compound & system & method & remark & shortest Zn-O bond distance [angstrom] & max. Zn-O bond distance [angstrom] \\
\hline
hydroxyl-covered wurtzite-type ZnO(0001) bearing 5.6 bridge-bonded OH groups per square nanometer & surface Zn atom (bonded to 4 O; 1.2 Å below the adsorbate-free surface's top heavy atom; one of 3 alike) beside reacted SiHCl3 (split into Cl2HSi (on O) and Cl (on Zn)), 0.92 nm⁻² coverage & r2SCAN+rVV10 & the slab has an unscreened polarization field; other products may be lower & 1.97 & 2.11 \\